Computed values

## Ca2Mg3Pd (R-3m)
optPBE-vdW results
remark: doubtful
electronic density of states near the Fermi level (within about 0.2 eV): 0.556 states/eV per atom